{"formula": "clean Si(100)-p(2×2) surface with asymmetric dimers", "case": "C atom (bonded to 3 H and N; one of 6 alike) of intact adsorbed Al(NMe2)3, coverage 0.85 per nm²", "xc": "r2SCAN+rVV10", "shortest C–H bond length [angstrom]": 1.09, "largest bond length d(C–H) [angstrom]": 1.10, "internuclear distance of the carbon-nitrogen bond [angstrom]": 1.48, "z coordinate relative to the highest non-hydrogen atom of the slab without adsorbate [angstrom]": 2.0}
{"formula": "adsorbate-free Mo(110)", "case": "C atom (bonded to 2 H, N and C; one of 3 alike) of intact adsorbed NEt3, coverage 0.89 per nm²", "xc": "r2SCAN+rVV10", "shortest C–H bond length [angstrom]": 1.09, "largest bond length d(C–H) [angstrom]": 1.11, "internuclear distance of the carbon-nitrogen bond [angstrom]": 1.49, "C–C bond length [angstrom]": 1.52, "z coordinate relative to the highest non-hydrogen atom of the slab without adsorbate [angstrom]": 2.9}
{"formula": "pristine (010) facet of Pnma NiSi (smallest lattice constant b)", "case": "C atom (bonded to 2 H, C and Ga; one of 2 alike) of intact adsorbed GaEt3, coverage 0.89 per nm²", "xc": "r2SCAN+rVV10", "remark": "the thin slab distorts; the surface is metastable, as it has a lower form; partly dissociated, with a bond stretched by over 18%; at best metastable, as a reacted form is lower", "shortest C–H bond length [angstrom]": 1.09, "largest bond length d(C–H) [angstrom]": 1.10, "C–C bond length [angstrom]": 1.52, "internuclear distance of the carbon-gallium bond [angstrom]": 1.99, "z coordinate relative to the highest non-hydrogen atom of the slab without adsorbate [angstrom]": 3.4}
{"formula": "β-Si3N4(0001) with 6.0 NH2 and 6.0 NH per nm²", "case": "C atom (in C2H10HfN3; bonded to 3 H and N; one of 2 alike) of the adsorbed product of the step N-Hf(NH2)(NMe2)2* + NH3 → N-Hf(NH2)2(NMe2)* + HNMe2 (earlier: Hf(NMe2)4 binds at N-H and loses NMe2 as HNMe2, then NH3 replaces the grafted group's NMe2 with NH2, releasing HNMe2), coverage 0.67 per nm²", "xc": "r2SCAN+rVV10", "remark": "the product may have lower forms", "shortest C–H bond length [angstrom]": 1.09, "largest bond length d(C–H) [angstrom]": 1.10, "internuclear distance of the carbon-nitrogen bond [angstrom]": 1.45, "z coordinate relative to the highest non-hydrogen atom of the slab without adsorbate [angstrom]": 2.6}
{"formula": "HfO2(-111) (monoclinic, hydroxylated, 2.3 terminal OH nm⁻² + 2.3 bridging OH nm⁻²)", "case": "C atom (bonded to 3 H and N; one of 2 alike) of intact adsorbed HNMe2, coverage 0.76 per nm²", "xc": "r2SCAN+rVV10", "shortest C–H bond length [angstrom]": 1.09, "largest bond length d(C–H) [angstrom]": 1.10, "internuclear distance of the carbon-nitrogen bond [angstrom]": 1.47, "z coordinate relative to the highest non-hydrogen atom of the slab without adsorbate [angstrom]": 1.3}
{"formula": "amorphous SiO2 with 4.1 OH per nm²", "case": "C atom (bonded to 3 H and C; one of 3 alike) of intact adsorbed AlEt3, coverage 0.69 per nm²", "xc": "r2SCAN+rVV10", "remark": "one small patch, and a learned potential made the glass; the surface is metastable, as it has a lower form; at best metastable, as a reacted form is lower", "shortest C–H bond length [angstrom]": 1.09, "largest bond length d(C–H) [angstrom]": 1.10, "C–C bond length [angstrom]": 1.53, "z coordinate relative to the highest non-hydrogen atom of the slab without adsorbate [angstrom]": 1.2}
{"formula": "clean α-Al2O3(0001) slab", "case": "C atom (bonded to 3 H and C; C-C 1.48 Å) of intact adsorbed acetone, coverage 0.73 per nm²", "xc": "r2SCAN+rVV10", "shortest C–H bond length [angstrom]": 1.09, "largest bond length d(C–H) [angstrom]": 1.10, "z coordinate relative to the highest non-hydrogen atom of the slab without adsorbate [angstrom]": 2.6}
{"formula": "bare RuAl(110)", "case": "C atom (bonded to 3 H and C; C-C 1.53 Å; one of 2 alike) of intact adsorbed GaEt3, coverage 1.00 per nm²", "xc": "r2SCAN+rVV10", "remark": "partly dissociated, with a bond stretched by over 18%; at best metastable, as a reacted form is lower", "shortest C–H bond length [angstrom]": 1.09, "largest bond length d(C–H) [angstrom]": 1.10, "z coordinate relative to the highest non-hydrogen atom of the slab without adsorbate [angstrom]": 3.4}
{"formula": "adsorbate-free Ir(111)", "case": "C atom (bonded to 3 H and Si; one of 3 alike) of intact adsorbed SiMe3(OMe), coverage 0.98 per nm²", "xc": "r2SCAN+rVV10", "shortest C–H bond length [angstrom]": 1.09, "largest bond length d(C–H) [angstrom]": 1.10, "internuclear distance of the carbon-silicon bond [angstrom]": 1.86, "z coordinate relative to the highest non-hydrogen atom of the slab without adsorbate [angstrom]": 3.3}
{"formula": "bare CoSi2(111), ending in a Si-Co-Si trilayer", "case": "C atom (in C2H6N; bonded to 3 H and N; one of 2 alike) of reacted Sn(NMe2)4 (split into C6H18N3Sn (on Co and Si) and C2H6N (on Si)), coverage 0.91 per nm²", "xc": "r2SCAN+rVV10", "remark": "other products may be lower", "shortest C–H bond length [angstrom]": 1.09, "largest bond length d(C–H) [angstrom]": 1.10, "internuclear distance of the carbon-nitrogen bond [angstrom]": 1.45, "z coordinate relative to the highest non-hydrogen atom of the slab without adsorbate [angstrom]": 2.5}
{"formula": "adsorbate-free Ru(0001)", "case": "C atom (in C11H13Hf; bonded to 3 H and Hf, and to 3 Ru of the surface) of reacted HfCp2Me2 (split into C11H13Hf (on Ru) and CH3 (on Ru)), coverage 0.99 per nm²", "xc": "r2SCAN+rVV10", "remark": "other products may be lower", "shortest C–H bond length [angstrom]": 1.13, "largest bond length d(C–H) [angstrom]": 1.15, "internuclear distance of the carbon-hafnium bond [angstrom]": 2.66, "distance from C to the nearest surface Ru atom [angstrom]": 2.15, "longest adsorbate–surface C–Ru bond [angstrom]": 2.44, "z coordinate relative to the highest non-hydrogen atom of the slab without adsorbate [angstrom]": 1.8}
{"formula": "buckled-dimer Si0.5Ge0.5(100)p(2×2) surface without adsorbates", "case": "C atom (in C2H6Al; bonded to 3 H and Al) of reacted AlMe3 (split into C2H6Al (on Ge and Si) and CH3 (on Si)), coverage 0.82 per nm²", "xc": "r2SCAN+rVV10", "remark": "one random arrangement of the alloy; other products may be lower", "shortest C–H bond length [angstrom]": 1.09, "largest bond length d(C–H) [angstrom]": 1.10, "internuclear distance of the carbon-aluminum bond [angstrom]": 1.94, "z coordinate relative to the highest non-hydrogen atom of the slab without adsorbate [angstrom]": 1.6}
{"formula": "distorted form of the adsorbate-free c-TaN(100) surface", "case": "C atom (bonded to 3 H and N; one of 4 alike) of intact adsorbed SiMe2(NMe2)2, coverage 0.65 per nm²", "xc": "r2SCAN+rVV10", "remark": "the thin slab distorts; the surface is metastable, as it has a lower form; partly dissociated, with a bond stretched by over 18%", "shortest C–H bond length [angstrom]": 1.09, "largest bond length d(C–H) [angstrom]": 1.10, "internuclear distance of the carbon-nitrogen bond [angstrom]": 1.47, "z coordinate relative to the highest non-hydrogen atom of the slab without adsorbate [angstrom]": 2.3}
{"formula": "bare amorphous InGaZnO4", "case": "C atom (bonded to 2 H, N and C) of intact adsorbed (3-dimethylaminopropyl)dimethylindium, coverage 0.86 per nm²", "xc": "r2SCAN+rVV10", "remark": "one small patch, and a learned potential made the glass; partly dissociated, with a bond stretched by over 18%; at best metastable, as a reacted form is lower", "shortest C–H bond length [angstrom]": 1.09, "largest bond length d(C–H) [angstrom]": 1.10, "internuclear distance of the carbon-nitrogen bond [angstrom]": 1.49, "C–C bond length [angstrom]": 1.52, "z coordinate relative to the highest non-hydrogen atom of the slab without adsorbate [angstrom]": 2.1}
{"formula": "bare NiAl(110) surface", "case": "C atom (in CH3; bonded to 3 H, and to Al and 2 Ni of the surface) of reacted GaMe3 (split into C2H6Ga (on Ni) and CH3 (on Al and Ni)), coverage 1.08 per nm²", "xc": "r2SCAN+rVV10", "remark": "other products may be lower", "shortest C–H bond length [angstrom]": 1.10, "largest bond length d(C–H) [angstrom]": 1.11, "adsorbate–substrate bond distance d(C–Al) [angstrom]": 2.16, "distance from C to the nearest surface Ni atom [angstrom]": 2.24, "longest adsorbate–surface C–Ni bond [angstrom]": 2.25, "z coordinate relative to the highest non-hydrogen atom of the slab without adsorbate [angstrom]": 1.6}
{"formula": "adsorbate-free Rh(111)", "case": "C atom (in CH3; bonded to 3 H, and to 3 Rh of the surface) of the adsorbed product of the step InMe3 → InMe2* + Me*, coverage 1.01 per nm²", "xc": "r2SCAN+rVV10", "remark": "the product may have lower forms", "shortest C–H bond length [angstrom]": 1.11, "largest bond length d(C–H) [angstrom]": 1.12, "distance from C to the nearest surface Rh atom [angstrom]": 2.23, "longest adsorbate–surface C–Rh bond [angstrom]": 2.28, "z coordinate relative to the highest non-hydrogen atom of the slab without adsorbate [angstrom]": 1.7}